{"formula": "bare Mo(110)", "case": "surface Mo atom (bonded to 10 Mo, and to Cl of the adsorbate; level with the adsorbate-free surface's top heavy atom; one of 5 alike) beside the adsorbed product of the step TiCl4 → TiCl3* + Cl*, coverage 0.89 per nm²", "xc": "r²SCAN+rVV10", "remark": "the product may have lower forms", "minimum Mo–Mo bond length [angstrom]": 2.67, "length of the longest molybdenum–molybdenum bond [angstrom]": 3.19, "surface–adsorbate Mo–Cl bond length [angstrom]": 2.87}